Simulation summary

## tetragonal LaAu2GeSi (I4mm)
DFT-r2SCAN results
density: 10.39 g/cm³
energy above competing phases: -7 meV/atom
cohesive energy: 4.54 eV/atom
states at Fermi level: 0.27 per eV per atom

## tetragonal Mn4Zn3Ga intermetallic (P4/mmm)
DFT-r2SCAN results
magnetic moment: 0.00 μB per atom